DFT results

1. SrPd2InSi (P4/nmm), neutral palladium antisite on the indium site (PdIn), 30-atom supercell: r2SCAN meta-GGA mean density of states in a window of roughly ±0.4 eV centred on E_F 0.487 states/eV per atom
2. Y4InGaO (Pm): GAM mean density of states in a window of roughly ±0.4 eV centred on E_F 0.748 states/eV per atom
3. CrRh8 (I4/mmm), neutral chromium antisite on the rhodium site (CrRh) (next to 2 Cr and 10 Rh), 27-atom supercell: r2SCAN meta-GGA mean density of states in a window of roughly ±0.4 eV centred on E_F 1.027 states/eV per atom, DOS spin polarization near E_F 16.41 %, total spin magnetic moment of the cell 2.438 Bohr magnetons, largest local spin magnetic moment μ_spin 2.586 Bohr magnetons
4. Y8As4P3S (R-3m), neutral yttrium vacancy (VY) (next to 3 As, 2 P and 1 S), 32-atom supercell: r2SCAN+SOC mean density of states in a window of roughly ±0.4 eV centred on E_F 0.200 states/eV per atom
5. L12 Fe3Ge, bismuth dopant on an iron site (BiFe), 8.33% Bi doping: HSE06 hybrid DFT mean density of states in a window of roughly ±0.4 eV centred on E_F 0.285 states/eV per atom, DOS spin polarization near E_F -17.36 %, total spin magnetic moment of the cell 32.87 Bohr magnetons, largest local spin magnetic moment μ_spin 3.150 Bohr magnetons
6. YScPt2 (Fm-3m), manganese dopant on a scandium site (MnSc), 1 out of 8: DFT (PBEsol) mean density of states in a window of roughly ±0.4 eV centred on E_F 0.587 states/eV per atom, DOS spin polarization near E_F -5.84 %, total spin magnetic moment of the cell 4.673 Bohr magnetons, largest local spin magnetic moment μ_spin 4.260 Bohr magnetons
7. Zr3AlN2 (P63/mmc), niobium dopant on a zirconium site (NbZr) (6-fold site), 1 out of 24: r2SCAN meta-GGA mean density of states in a window of roughly ±0.4 eV centred on E_F 0.403 states/eV per atom
8. Mo3Al2C (P4132), cobalt dopant on a molybdenum site (CoMo), 1 out of 12: r2SCAN+rVV10 mean density of states in a window of roughly ±0.4 eV centred on E_F 0.587 states/eV per atom
9. Pt2In3 (P-3m1), chromium dopant on an indium site (CrIn) (6-fold site), 1 out of 18: v2-sregTM mean density of states in a window of roughly ±0.4 eV centred on E_F 0.292 states/eV per atom, DOS spin polarization near E_F 15.03 %, total spin magnetic moment of the cell 4.018 Bohr magnetons, largest local spin magnetic moment μ_spin 3.558 Bohr magnetons
10. orthorhombic perovskite SrNbO3: r2SCAN meta-GGA mean density of states in a window of roughly ±0.4 eV centred on E_F 0.275 states/eV per atom
11. TaSn3S6Se2, neutral tin vacancy (VSn) (next to 6 S) in a sheet, 36-atom supercell: r2SCAN+SOC mean density of states in a window of roughly ±0.4 eV centred on E_F 0.251 states/eV per atom
12. TiMnFePt (F-43m): r2SCAN meta-GGA (remark: doubtful) mean density of states in a window of roughly ±0.4 eV centred on E_F 0.449 states/eV per atom, DOS spin polarization near E_F 25.65 %, largest local spin magnetic moment μ_spin 3.623 Bohr magnetons